According to r2SCAN+U, MgMnV(PO4)2F2 (No. 1) has a mean Bader basin volume (Mg) of 5.1 Å³, a mean Bader basin volume (Mn) of 9.7 Å³, a mean Bader basin volume (V) of 6.9 Å³, a mean Bader basin volume (P) of 2.8 Å³, a mean Bader basin volume (O) of 15.6 Å³ and a mean Bader basin volume (F) of 14.3 Å³.

At the DFT (r2SCAN) level, PtInSi (P4/nmm) shows an interband ε2 (0.5 eV) of 51, an interband ε2 (0.75 eV) of 30, an interband ε2 (1 eV) of 24, an interband ε2 (1.25 eV) of 18, an interband ε2 (1.5 eV) of 11 and an interband ε2 (2 eV) of 8.9.

At the DFT (r2SCAN) level, Sc4PtCu3 (No. 123) shows a mean Bader charge (Sc) of 1.55 e, a mean Bader charge (Pt) of -2.21 e and a mean Bader charge (Cu) of -1.32 e.

According to r2SCAN+rVV10, C8H8Cl2N4 (No. 2) has an electrons per atom (filled shells, Cl 3p) of 5.0 and a band centre from the valence band top (filled shells, Cl 3p) of -3.00 eV.

According to DFT (r2SCAN), CaPtAl4 (No. 51) has a mean Bader basin volume (Ca) of 14.0 Å³, a mean Bader basin volume (Pt) of 39.7 Å³ and a mean Bader basin volume (Al) of 14.6 Å³.

At the DFT (r2SCAN) level, Ti6Fe5Co (No. 65) shows an electrons per atom (filled shells, Ti 3d) of 2.9, a band centre from the Fermi level (filled shells, Ti 3d) of -2.35 eV, an electrons per atom (filled shells, Fe 3d) of 7.0, a band centre from the Fermi level (filled shells, Fe 3d) of -1.98 eV, an electrons per atom (filled shells, Co 3d) of 7.8 and a band centre from the Fermi level (filled shells, Co 3d) of -2.54 eV.

According to r2SCAN+SOC, SrIn(BF4)F2 (No. 1) has a valence spin splitting of 2 meV, a conduction spin splitting of 0.00 meV and a conduction spin splitting coefficient α of 0.11 eV Å.

At the r2SCAN+rVV10 level, C3H6N8O3 (No. 14) shows a mean electron mass of 3.50 electron masses.

At the r2SCAN+U level, LiCrSi2O6 (No. 14) shows a quadrupole coupling size (Cr) of 3.77 MHz and a highest NQR line (Cr) of 1.90 MHz.

According to DFT (r2SCAN), MgFeB14 (No. 74) has a nearest neighbours (B–B) of 1.72 Å, a nearest neighbours (Fe–B) of 2.12 Å and a nearest neighbours (Mg–B) of 2.38 Å.

At the DFT (r2SCAN) level, Ti2Fe3Al (No. 123) shows an energy of formation of -0.2 eV per atom.

At the r2SCAN+rVV10 shifted to the HSE06 gap level, C17H18N4S (No. 2) shows a refractive index at 589 nm (at 23° from a) of 1.58, a refractive index at 589 nm (at 23° from b) of 2.15 and a refractive index at 589 nm (at 21° from c) of 2.26.

At the DFT (r2SCAN) level, Ta5Nb4W (No. 123) shows an energy of formation of 0.0 eV per atom.

At the DFT (r2SCAN) level, Zr2Ni3CuAl2 (No. 156) shows a unscreened plasma energy of free electrons of 3.42 eV, a least unscreened plasma energy over polarisations of 2.16 eV, a lowest plasmon of 15.22 eV, a sunlight absorbed by an opaque piece of 49 %, a daylight through a 10 nm film of 23 % and a width of hyperbolic range of 0.00 eV.

At the r2SCAN+rVV10 level, Ba3InP3 (No. 62) shows a band centre from the valence band top (filled shells, P 3p) of -1.26 eV.

At the hybrid DFT (HSE06) level, C16H13Br2NO (No. 11) shows a calculated band gap of 2.9 eV.

At the DFT (r2SCAN) level, Ta4Ru5Al (P4/mmm) shows a permittivity at 633 nm (ε1) of 13 and a permittivity at 633 nm (ε2) of 20.

According to DFT (r2SCAN), Y3Mg4Cu2 (No. 12) has a permittivity at 633 nm (ε1) of -8.1 and a permittivity at 633 nm (ε2) of 16.

At the r2SCAN+rVV10 level, Sr5Ca2Bi5 (No. 12) shows a states at Fermi level with spin-orbit coupling of 0.26 per eV per atom.

At the hybrid DFT (HSE06) level, NaLiFe2Cl8 (No. 119) shows a calculated band gap of 3.6 eV.

At the DFT (r2SCAN) level, Ir2In2B (No. 71) shows a colour CIELAB (L*) of 71, a colour CIELAB (a*) of 5, a colour CIELAB (b*) of 12 and a colour CIELAB (C*) of 13.

At the DFT (r2SCAN) level, Ni3Rh4Ir (No. 12) (remark: metallic, and in good metals electrons carry most of the heat) shows a bulk over shear modulus of 2.00, a longitudinal sound speed of 5.77 km/s, a transverse sound speed of 3.16 km/s, a mean sound speed of 3.52 km/s, a Debye temperature of 448 K and a minimum lattice thermal conductivity of 1.2 W/(m K).

At the DFT (r2SCAN) level, BaPdZnIn2 (No. 129) shows a field gradient Vzz (Ba) of 4.90 ×10²¹ V/m², a field gradient's asymmetry (Ba) of 0.00, a quadrupole coupling size (Ba) of 28.0 MHz, a highest NQR line (Ba) of 14.0 MHz, a field gradient Vzz (Pd) of -3.22 ×10²¹ V/m² and a field gradient's asymmetry (Pd) of 0.00.

According to DFT (r2SCAN), CoGa2S4 (No. 82) has an electrons per atom (filled shells, Co 3d) of 7.4, a band centre from the valence band top (filled shells, Co 3d) of -2.20 eV, an electrons per atom (filled shells, Ga 4s) of 1.0, a band centre from the valence band top (filled shells, Ga 4s) of -7.73 eV, an electrons per atom (filled shells, Ga 4p) of 1.7 and an electrons per atom (filled shells, S 3p) of 4.7.